We ran r2SCAN on the Ga_Se⁰ defect (site 5 of 6) in a sheet of In₅GaSe₆ (36-atom cell, from the pure elements) and found that its formation energy is 3.3 eV. We ran LDA on the V_S⁰ defect in CoNi₂S₄ (space group I4₁/amd) (28-atom cell, from the pure elements) (remark: doubtful: it includes the strain energy of another functional's geometry) and found that its formation energy is 2.9 eV. We ran LAK on the Sc_In⁰ defect (site 1 of 2) in ScIn₂AlO₆ (space group R3) (40-atom cell, from the pure elements) (remark: doubtful: it includes the strain energy of another functional's geometry) and found that its formation energy is -4.7 eV. When the V_S⁰ defect (next to 2 Nb and 1 Sn) in NbSnS₄ (space group P2/m) (24-atom cell, from the pure elements) is calculated with PBE+D3(BJ), the formation energy is 1.5 eV. When the V_Ta⁰ defect in Ta₂Si (space group Fm3̄m) (24-atom cell, Si-rich) is calculated with PW91 (remark: doubtful: it includes the strain energy of another functional's geometry), the formation energy is 0.9 eV. We ran r2SCAN on the V_N⁰ defect (site 1 of 3) in Ti₄NbN₅ (space group R3̄m) (40-atom cell, from the pure elements) (remark: doubtful: it includes the strain energy of another functional's geometry) and found that its formation energy is 2.2 eV. We ran PBEsol on the V_Se⁰ defect in ordered CdSe₀.₇₅S₀.₂₅ (space group P4̄3m) (32-atom cell, from the pure elements) and found that its formation energy is 2.8 eV. When a neutral Sn-on-Si antisite (site 1 of 5) in SnSi5C4Ge2 (space group P1) (24-atom cell, from the pure elements) is calculated with LDA, the formation energy is 0.6 eV. We ran r2SCAN+D3(BJ)-ATM on the V_N⁰ defect (site 8 of 8) in InGa₆AlN₈ (space group Pm) (32-atom cell, from the pure elements) (remark: doubtful: it includes the strain energy of another functional's geometry) and found that its formation energy is 4.6 eV. We ran LDA on the V_In⁰ defect in ordered Sc₀.₅In₀.₅N (space group R3̄m) (28-atom cell, from the pure elements) (remark: doubtful: it includes the strain energy of another functional's geometry) and found that its formation energy is 4.9 eV. We ran LDA on a neutral S vacancy in HfZrS2Se2 (space group P-3m1) (24-atom cell, from the pure elements) (remark: doubtful: it includes the strain energy of another functional's geometry) and found that its formation energy is 4.4 eV. We ran PBE+D3(BJ) on the S_W⁰ defect (site 2 of 4) in ordered WS₁.₂₅Te₀.₇₅ (space group Pm) (24-atom cell, from the pure elements) and found that its formation energy is 4.8 eV. When the V_Pd⁰ defect in PtPdGeSi (space group Pmn2₁) (32-atom cell, from the pure elements) is calculated with PBE (remark: doubtful: it includes the strain energy of another functional's geometry), the formation energy is 0.9 eV. When a neutral In-on-Al antisite (site 2 of 2) in InGaAl2O6 (space group R3) (40-atom cell, from the pure elements) is calculated with r2SCAN, the formation energy is 4.5 eV. When the Ti_Pt⁰ defect in MgAgAs-type TiPtGe (48-atom cell, from the pure elements) is calculated with MACE-MPA-0 (machine-learned potential), the formation energy is 3.5 eV. When a neutral Zr vacancy (site 2 of 2) in HfZr2Ti3N6 (space group P1) (36-atom cell, from the pure elements) is calculated with r2SCAN+SOC (remark: doubtful: it includes the strain energy of another functional's geometry), the formation energy is 2.3 eV. We ran LDA on a neutral N vacancy (next to 2 Si) in Sn3Si3N8 (space group P-6) (28-atom cell, from the pure elements) (remark: doubtful: it includes the strain energy of another functional's geometry) and found that its formation energy is 3.7 eV. We ran PBEsol on the Pᵢ⁰ defect in cristobalite-type BPO₄ (30-atom cell, from the pure elements) and found that its formation energy is 4.9 eV. When a neutral Li vacancy (site 1 of 2) in Li3In (space group I4/mmm) (32-atom cell, Li-rich) is calculated with r2SCAN, the formation energy is 1.1 eV. We ran PBE on the V_Ta⁰ defect in Li₂TaNbO₆ (space group R3) (40-atom cell, from the pure elements) (remark: doubtful: it includes the strain energy of another functional's geometry) and found that its formation energy is 17.7 eV. We ran SevenNet-0 (machine-learned potential) on a neutral Fe-on-Mn antisite in MnFeCo3Ni3 (space group R-3m) (32-atom cell, from the pure elements) and found that its formation energy is 0.0 eV. When the V_Si⁰ defect (site 1 of 7) in ordered Sn₀.₃Si₀.₇ (space group Cm) (30-atom cell, Sn-rich) is calculated with PBEsol (remark: doubtful), the formation energy is 1.5 eV. When the V_O⁰ defect (next to 1 Be) in BeZnO₂ (space group P3m1) (36-atom cell, from the pure elements) is calculated with LDA (remark: doubtful: it includes the strain energy of another functional's geometry), the formation energy is 4.1 eV. We ran rVV10 on the Geᵢ⁰ defect in GeBiSb₃Te₇ (space group P3m1) (36-atom cell, from the pure elements) (remark: doubtful) and found that its formation energy is 1.8 eV. When the Pᵢ⁰ defect in InAlAsP (space group P3m1) (36-atom cell, from the pure elements) is calculated with PBE, the formation energy is 2.5 eV. When the V_As⁰ defect in CuAu-ordered GaP₀.₅As₀.₅ (under +1% of biaxial strain in the (001) plane, 32-atom cell, from the pure elements) is calculated with WC (remark: doubtful: it includes the strain energy of another functional's geometry), the formation energy is 3.5 eV. When the V_O⁰ defect in CsO₂ (space group I4/mmm) (under -2% of biaxial strain in the (001) plane, 24-atom cell, Cs-rich) is calculated with AM05 (remark: doubtful: it includes the strain energy of another functional's geometry), the formation energy is 0.5 eV. When a neutral Si vacancy (next to 4 Hf and 4 Si) in C49 HfSi2 (space group Cmcm) (30-atom cell, Hf-rich) is calculated with LAK (remark: doubtful: it includes the strain energy of another functional's geometry), the formation energy is 0.7 eV. We ran PBEsol+D3 on the Cuᵢ⁰ defect in ordered In₀.₇₅Ga₀.₂₅P (space group P4̄m2) (under +1.6% of biaxial strain in the (001) plane (on the ordered crystal's own axes), 32-atom cell, from the pure elements) (remark: doubtful: it includes the strain energy of another functional's geometry) and found that its formation energy is 1.6 eV. We ran SevenNet-0+D3(BJ) (machine-learned potential) on the V_O⁰ defect (site 3 of 4) in ordered Si₀.₇₅Ge₀.₂₅O₂ (space group C2) (48-atom cell, from the pure elements) and found that its formation energy is 5.4 eV. When the Liᵢ⁰ defect in chalcopyrite MgSiAs₂ (32-atom cell, from the pure elements) is calculated with r2SCAN (remark: doubtful: it includes the strain energy of another functional's geometry), the formation energy is 0.5 eV. We ran PBE on a neutral Al vacancy in AlB2P3 (space group P3m1) (24-atom cell, from the pure elements) and found that its formation energy is 1.6 eV.